Calculated properties

r²SCAN+rVV10 gives Bi5MnCe3 [P6_3/mcm] a λ_dip (reflectance) of 440 nm and a reflectance at the dip of 48 %.

r²SCAN+U gives KCrCl2F [P4/mmm] a λ_dip (reflectance) of 480 nm and a reflectance at the dip of 4 %.

r²SCAN gives PtCaSi [P2_13] a λ_dip (reflectance) of 400 nm and a reflectance at the dip of 47 %.

r²SCAN+rVV10 gives Ca2InSbAs [P21/m] a λ_dip (reflectance) of 480 nm and a reflectance at the dip of 37 %.